Formula & Space group & System & Functional & Volume [A^3/atom] \\
\hline
V$_{4}$PtZn & No. 123 & - & r²SCAN & 13.8 \\
Li3SeH & Pm-3m & - & r²SCAN & 12.0 \\
Hf$_{2}$Nb$_{5}$ & No. 166 & - & PBEsol & 18.5 \\
SrPbP & P4/nmm & at 1.5 GPa & r2SCAN+SOC & 29.1 \\